Computed values

| Formula | Symmetry | Case | Theory | Result |
|---|---|---|---|---|
| wurtzite GaN | - | Ru(Ga) center, charge 0, spin 1/2, about Cs symmetry, nucleus: Ga with 4 N at 1.94 to 1.95 Å, 3.24 Å from the atom with the most spin, mean of 2 alike | PBEsol on HSE06 geometries | e²qQ/h for ⁶⁹Ga -2.67 MHz; spin-up minus spin-down electron count in the atom's Voronoi cell 0.012 electrons |
| InGaZnO4 | P2/m | Li(Zn)–Sn(Ga) complex, Ga and Zn ordered in rows, charge +1, spin 1/2, about C1 symmetry, nucleus: Ga with 5 O at 1.86 to 2.10 Å, 1.98 Å from the atom with the most spin | HSE06 hybrid DFT | e²qQ/h for ⁶⁹Ga 24.1 MHz; quadrupole asymmetry parameter 0.49; spin-up minus spin-down electron count in the atom's Voronoi cell -0.010 electrons; atomic s spin population ρ_s (PAW sphere) -0.004 electrons; p-orbital spin population in the atom's PAW sphere -0.009 electrons; d contribution to the site's PAW-sphere spin magnetisation -0.001 electrons |
| monoclinic Ga2O3 | - | Ca(Ga)–Hf(Ga) complex, charge +1, spin 1/2, on the Ga site with 6 O at a mean 2.00 Å and the Ga site with 6 O at a mean 2.00 Å, about C1 symmetry, nucleus: Ga with 6 O at 1.94 to 2.08 Å, 4.35 Å from the atom with the most spin | PBEsol on HSE06 geometries | e²qQ/h for ⁶⁹Ga 11.6 MHz; spin-up minus spin-down electron count in the atom's Voronoi cell 0.000 electrons |